Calculated properties

amorphous oxide of Ga and Zn in the atomic ratio 5:1, O atom (neighbours Ga at 1.83 Å (which has 4 O), Ga at 1.91 Å (4 O), Zn at 2.00 Å (5 O); 2.59 Å from the defect) at an O vacancy (charge 0; the missing O was bonded to 3 Ga; nearest metals Ga at 1.5 Å, Ga at 1.8 Å, Ga at 2.4 Å, Zn at 3.2 Å and Ga at 3.5 Å), broadening width 1 eV, energies corrected to reproduce the experimental peak in ZnO | r²SCAN with half a core hole (remark: not checked against measurements; a learned potential made the glass) | O K-edge XAS peak cross-section (1st of 5 peaks): 1.04 Mb | σ$_{abs}$ at O K-edge peak 2 of 5: 1.18 Mb | absolute height of the 3rd of 5 oxygen K-edge absorption peaks: 0.63 Mb | O K-edge absorption cross section at the 4th of 5 peaks: 0.64 Mb | O K-edge absorption cross section at the 5th of 5 peaks: 0.48 Mb
amorphous oxide of Ga and Zn in the atomic ratio 1:2, O atom (neighbours Zn at 1.88 Å (which has 4 O), Zn at 1.91 Å (3 O), Zn at 1.93 Å (4 O)), quenched structure 4, no defects, broadening of 1 eV, energy axis shifted so the ZnO peak matches experiment | r²SCAN with a full core hole (remark: not checked against measurements; a learned potential made the glass) | O K-edge XAS peak cross-section (1st of 3 peaks): 1.10 Mb | σ$_{abs}$ at O K-edge peak 2 of 3: 0.43 Mb | absolute height of the 3rd of 3 oxygen K-edge absorption peaks: 0.46 Mb
amorphous Ga2O3, O atom (neighbours Ga at 1.85 Å (which has 4 O), Ga at 1.88 Å (5 O), Ga at 2.01 Å (5 O)), defect-free, quenched sample 8, 1 eV broadening, energy scale calibrated to ZnO's measured peak | r²SCAN with half a core hole (remark: not checked against measurements; a learned potential made the glass) | O K-edge XAS peak cross-section (1st of 2 peaks): 1.56 Mb | σ$_{abs}$ at O K-edge peak 2 of 2: 1.09 Mb
amorphous In-Ga-Zn oxide (In:Ga:Zn = 5:1:3), O atom (neighbours Zn at 1.92 Å (which has 4 O), Zn at 1.97 Å (4 O), Zn at 2.00 Å (4 O), In at 2.32 Å (6 O)), defect-free, quenched sample 5, 1 eV broadening, energy scale calibrated to ZnO's measured peak | LAK with a full core hole on r²SCAN geometries (remark: not checked against measurements; a learned potential made the glass) | O K-edge XAS peak cross-section (1st of 3 peaks): 1.18 Mb | σ$_{abs}$ at O K-edge peak 2 of 3: 0.48 Mb | absolute height of the 3rd of 3 oxygen K-edge absorption peaks: 0.40 Mb
amorphous In-Ga-Zn-O (In:Ga:Zn = 2:2:1), O atom (neighbours Ga at 1.95 Å (which has 5 O), Zn at 2.09 Å (5 O), In at 2.11 Å (5 O), In at 2.15 Å (6 O)), quenched structure 6, no defects, broadening of 1 eV, energy axis shifted so the ZnO peak matches experiment | LAK with a full core hole on r²SCAN geometries (remark: not checked against measurements; a learned potential made the glass) | O K-edge XAS peak cross-section (1st of 2 peaks): 1.07 Mb | σ$_{abs}$ at O K-edge peak 2 of 2: 0.94 Mb
amorphous oxide of Ga and Zn in the atomic ratio 1:1, O atom (neighbours Ga at 1.84 Å (which has 4 O), Ga at 1.85 Å (4 O), Zn at 1.98 Å (4 O)), quenched structure 1, no defects, broadening of 1 eV, energy axis shifted so the ZnO peak matches experiment | r²SCAN with a full core hole (remark: not checked against measurements; a learned potential made the glass) | O K-edge XAS peak cross-section (1st of 3 peaks): 1.24 Mb | σ$_{abs}$ at O K-edge peak 2 of 3: 0.90 Mb | absolute height of the 3rd of 3 oxygen K-edge absorption peaks: 0.45 Mb
a-InGaZnO$_4$ obtained at a quenching rate of 3 K ps⁻¹, O atom (neighbours Ga at 1.89 Å (which has 5 O), Zn at 2.05 Å (4 O), Zn at 2.10 Å (5 O), In at 2.19 Å (4 O)), quenched structure 7, no defects, broadening of 1 eV, energy axis shifted so the ZnO peak matches experiment | LAK with a full core hole on r²SCAN geometries (remark: not checked against measurements; a learned potential made the glass) | O K-edge XAS peak cross-section (1st of 2 peaks): 1.16 Mb | σ$_{abs}$ at O K-edge peak 2 of 2: 0.52 Mb
amorphous In-Ga-Zn-O (In:Ga:Zn = 2:3:1), O atom (neighbours Ga at 1.84 Å (which has 4 O), Ga at 2.03 Å (5 O), Ga at 2.16 Å (5 O), In at 2.25 Å (6 O)), quenched structure 1, no defects, broadening of 1 eV, energy axis shifted so the ZnO peak matches experiment | r²SCAN with half a core hole (remark: not checked against measurements; a learned potential made the glass) | O K-edge XAS peak cross-section (1st of 3 peaks): 1.48 Mb | σ$_{abs}$ at O K-edge peak 2 of 3: 1.05 Mb | absolute height of the 3rd of 3 oxygen K-edge absorption peaks: 0.88 Mb
amorphous In-Ga-Zn-O (In:Ga:Zn = 1:3:2), O atom (neighbours Ga at 1.84 Å (which has 4 O), Zn at 1.93 Å (4 O), In at 2.15 Å (5 O)), quenched structure 6, no defects, broadening of 1 eV, energy axis shifted so the ZnO peak matches experiment | r²SCAN with a full core hole (remark: not checked against measurements; a learned potential made the glass) | O K-edge XAS peak cross-section (1st of 3 peaks): 1.03 Mb | σ$_{abs}$ at O K-edge peak 2 of 3: 0.61 Mb | absolute height of the 3rd of 3 oxygen K-edge absorption peaks: 0.38 Mb
amorphous oxide of In and Zn in the atomic ratio 1:2, O atom (neighbours Zn at 1.88 Å (which has 4 O), In at 2.10 Å (5 O), In at 2.13 Å (5 O)), quenched structure 4, no defects, broadening of 1 eV, energy axis shifted so the ZnO peak matches experiment | r²SCAN with half a core hole (remark: not checked against measurements; a learned potential made the glass) | O K-edge XAS peak cross-section (1st of 3 peaks): 1.07 Mb | σ$_{abs}$ at O K-edge peak 2 of 3: 1.04 Mb | absolute height of the 3rd of 3 oxygen K-edge absorption peaks: 0.80 Mb
amorphous In-Ga-Zn oxide (In:Ga:Zn = 1:2:1), O atom (neighbours Ga at 1.90 Å (which has 4 O), Zn at 1.99 Å (4 O), Zn at 2.00 Å (5 O), In at 2.19 Å (5 O)), defect-free, quenched sample 5, rearranged to a lower form, 1 eV broadening, energy scale calibrated to ZnO's measured peak | r²SCAN with half a core hole (remark: not checked against measurements; a learned potential made the glass) | O K-edge XAS peak cross-section (1st of 3 peaks): 1.32 Mb | σ$_{abs}$ at O K-edge peak 2 of 3: 0.70 Mb | absolute height of the 3rd of 3 oxygen K-edge absorption peaks: 0.56 Mb
amorphous In-Ga-Zn-O (In:Ga:Zn = 5:1:6), O atom (neighbours Zn at 1.90 Å (which has 3 O), Zn at 1.95 Å (4 O), Zn at 1.98 Å (4 O), Zn at 2.09 Å (4 O); 2.61 Å from the defect) at an O vacancy (charge +2; the missing O was bonded to 2 In and 2 Zn; nearest metals Zn at 2.1 Å, In at 2.2 Å, In at 2.6 Å, Zn at 2.8 Å and Zn at 3.1 Å), broadening width 1 eV, energies corrected to reproduce the experimental peak in ZnO | r²SCAN with a full core hole (remark: not checked against measurements; a learned potential made the glass) | O K-edge XAS peak cross-section (1st of 2 peaks): 1.14 Mb | σ$_{abs}$ at O K-edge peak 2 of 2: 0.74 Mb
amorphous In-Ga-Zn oxide (In:Ga:Zn = 10:1:1), O atom (neighbours Ga at 1.94 Å (which has 5 O), In at 2.06 Å (5 O), In at 2.11 Å (6 O)), defect-free, quenched sample 4, rearranged to a lower form, 1 eV broadening, energy scale calibrated to ZnO's measured peak | r²SCAN with a full core hole (remark: not checked against measurements; a learned potential made the glass) | O K-edge XAS peak cross-section (1st of 2 peaks): 1.01 Mb | σ$_{abs}$ at O K-edge peak 2 of 2: 0.70 Mb
amorphous In-Zn oxide (In:Zn = 1:3), O atom (neighbours Zn at 2.01 Å (which has 4 O), Zn at 2.05 Å (4 O), Zn at 2.06 Å (4 O), In at 2.18 Å (5 O)), defect-free, quenched sample 5, 1 eV broadening, energy scale calibrated to ZnO's measured peak | r²SCAN with half a core hole (remark: not checked against measurements; a learned potential made the glass) | O K-edge XAS peak cross-section (1st of 3 peaks): 1.29 Mb | σ$_{abs}$ at O K-edge peak 2 of 3: 0.76 Mb | absolute height of the 3rd of 3 oxygen K-edge absorption peaks: 0.54 Mb
amorphous oxide of In and Zn in the atomic ratio 2:1, O atom (neighbours In at 2.07 Å (which has 5 O), In at 2.08 Å (6 O), In at 2.14 Å (6 O), Zn at 2.20 Å (5 O)), quenched structure 8, no defects, broadening of 1 eV, energy axis shifted so the ZnO peak matches experiment | LAK with a full core hole on r²SCAN geometries (remark: not checked against measurements; a learned potential made the glass) | O K-edge XAS peak cross-section (1st of 3 peaks): 0.89 Mb | σ$_{abs}$ at O K-edge peak 2 of 3: 0.78 Mb | absolute height of the 3rd of 3 oxygen K-edge absorption peaks: 0.81 Mb
amorphous In2O3, O atom (of a hydroxyl; neighbours In at 2.12 Å (which has 5 O), In at 2.19 Å (6 O); H at 0.988 Å; 0.99 Å from the defect) at interstitial H (charge +1; as a hydroxyl; nearest metals In at 2.5 Å, In at 2.6 Å, In at 2.7 Å, In at 2.8 Å and In at 3.0 Å), 1 eV broadening, energy scale calibrated to ZnO's measured peak | r²SCAN with half a core hole (remark: not checked against measurements; a learned potential made the glass) | O K-edge XAS peak cross-section (1st of 2 peaks): 0.66 Mb | σ$_{abs}$ at O K-edge peak 2 of 2: 1.29 Mb